First-principles data

- NbGe$_{38}$Sb$_7$I$_8$ [R3]: r²SCAN hole mass in the heaviest direction 2.16 mₑ, holes' distance to the next band at their edge 0.15 eV, holes' least distance to the next band, among the states near their edge 0.04 eV, distance from the holes' edge to the other spin's 0.00 eV
- CsHg(NO$_3$)Cl$_2$ [P6$_3$/mmc]: r2SCAN+rVV10 (remark: or more) hole mass in the heaviest direction 50 mₑ
- Sr$_3$In$_2$O$_6$ [I4/mmm]: a calculation of effective masses (r2SCAN on HSE06's structure, without spin-orbit coupling) (remark: or more) hole mass in the heaviest direction 50 mₑ
- ordered Al$_2$CSe$_{0.5}$S$_{0.5}$ [I$\bar{4}$]: r²SCAN hole mass in the heaviest direction 0.99 mₑ, holes' distance to the next band at their edge 0.00 eV, holes' least distance to the next band, among the states near their edge 0.00 eV, distance from the holes' edge to the other spin's 0.00 eV
- Ag$_8$Cd$_{16}$Al$_7$SbS$_{32}$ [I$\bar{4}$2m]: r²SCAN hole mass in the heaviest direction 4.30 mₑ, holes' distance to the next band at their edge 0.78 eV, holes' least distance to the next band, among the states near their edge 0.66 eV, distance from the holes' edge to the other spin's 0.00 eV
- TmP$_5$ (thulium pentaphosphide) [P2$_1$/m]: r2SCAN+rVV10 hole mass in the heaviest direction 1.27 mₑ, holes' distance to the next band at their edge 0.25 eV, holes' least distance to the next band, among the states near their edge 0.18 eV, distance from the holes' edge to the other spin's 0.00 eV
- InAl2As3 [Cc]: r²SCAN hole mass in the heaviest direction 0.75 mₑ, holes' distance to the next band at their edge 0.01 eV, holes' least distance to the next band, among the states near their edge 0.00 eV, distance from the holes' edge to the other spin's 0.00 eV
- Ca$_2$CdP$_2$ [Cmc2$_1$]: r²SCAN hole mass in the heaviest direction 1.55 mₑ, holes' distance to the next band at their edge 0.15 eV, holes' least distance to the next band, among the states near their edge 0.10 eV, distance from the holes' edge to the other spin's 0.00 eV
- calcium metagermanate wollastonite [P$\bar{1}$]: r²SCAN (remark: or more) hole mass in the heaviest direction 50 mₑ
- InSbSe [Pnma]: r2SCAN+rVV10 hole mass in the heaviest direction 0.83 mₑ, holes' distance to the next band at their edge 0.30 eV, holes' least distance to the next band, among the states near their edge 0.06 eV, distance from the holes' edge to the other spin's 0.00 eV
- Ca$_2$Ni$_3$O$_8$ [C2/m]: r2SCAN+U+rVV10 (remark: or more) hole mass in the heaviest direction 50 mₑ
- Ca$_{12}$Bi$_7$Ge$_{12}$SbO$_{48}$ [R$\bar{3}$]: r²SCAN hole mass in the heaviest direction 25.07 mₑ, holes' distance to the next band at their edge 0.53 eV, holes' least distance to the next band, among the states near their edge 0.53 eV, distance from the holes' edge to the other spin's 0.00 eV